## tetragonal ZrMnPt in P4/nmm
PBEsol results
remark: not the ground state
magnetic moment: 1.3 μ_B/atom

## NiCo4 in I4/m
r²SCAN+rVV10 results
magnetic moment: 1.6 μ_B/atom

## tetragonal TiCo2Ni in P4/mmm
r²SCAN+rVV10 results
remark: doubtful
magnetic moment: 0.5 μ_B/atom

## rhombohedral InGa3TiSb5 in R3m, lattice parameters set to InGa3AlSb5 values
PBEsol results
magnetic moment: 0.1 μ_B/atom

## tetragonal ordered MnAl0.25In0.75 in I4/mmm
PBEsol results
magnetic moment: 1.3 μ_B/atom

## orthorhombic MnPbSeTe in Pmn21
HSE06 results
remark: not the ground state
magnetic moment: 1.2 μ_B/atom

## HfIrCoAl in F-43m
HSE06 results
magnetic moment: 0.2 μ_B/atom

## cubic CrSn4 in Im-3m
PBEsol+SOC results
magnetic moment: 0.6 μ_B/atom

## BiFeB2O6 in R-3
HSE06 results
remark: not the ground state
magnetic moment: 0.5 μ_B/atom

## RbNiSbF6 in P3
optPBE-vdW results
magnetic moment: 0.2 μ_B/atom

## triclinic MnGa2SO3 in P1
r2SCAN results
remark: not the ground state
magnetic moment: 0.7 μ_B/atom

## tetragonal Zr3FeZn2 in P4/mmm
PBEsol results
magnetic moment: 0.1 μ_B/atom

## tetragonal FeMn3Al2 in P4/mmm
HSEsol results
magnetic moment: 2.3 μ_B/atom

## tetragonal Mn2Sn in I4/mmm
r2SCAN results
magnetic moment: 2.4 μ_B/atom
experimental value: Mn2Sn (P63/mmc): saturation moment per atom = 0.9 μB

## tetragonal TiNb2Mn3 in P4/mmm
PBEsol results
magnetic moment: 0.0 μ_B/atom

## orthorhombic MnCoNi4 in Pmm2, under 20 GPa pressure
LDA results
magnetic moment: 0.7 μ_B/atom